First-principles data

PBE+D4 gives Mg3CdZn4O8 (Pm) (+2% uniaxial strain along [001]) a conduction-band effective mass of 0.20 m_e.